Formula  Space group  Method  States at the Fermi level [per eV per atom]
Ca2AgAl7  P-4m2  r2SCAN meta-GGA  0.22
ZnAu3Ba2  Fmmm  r2SCAN meta-GGA  0.67
IrGe  P63/mmc  r2SCAN meta-GGA  0.34
Al5Zr2Si  Pbam  r2SCAN meta-GGA  0.51
Cu2YCaGe2  P-3m1  r2SCAN meta-GGA  0.35
AlFe5Sc2B2  P4/mbm  r2SCAN meta-GGA  0.48
Ta3VMoSe10  R3m  r2SCAN+rVV10  0.32
Mg3RhZn8  R3m  r2SCAN meta-GGA  0.21
NiTeSe4  C2/m  r2SCAN+rVV10  0.45
Rb2CaZn3F12  R-3m  r2SCAN meta-GGA  0.26
Ga3Pt4Sr2Sb  P-4m2  r2SCAN meta-GGA  0.36
AuRhTi  Cmcm  r2SCAN meta-GGA  0.58
Ga3PtLa3  Imm2  r2SCAN meta-GGA  0.96
In2AgY2  P4/mbm  r2SCAN meta-GGA  0.65
RhTe2  C2/m  r2SCAN meta-GGA  0.20
InTi3O  Pm-3m  r2SCAN meta-GGA  0.64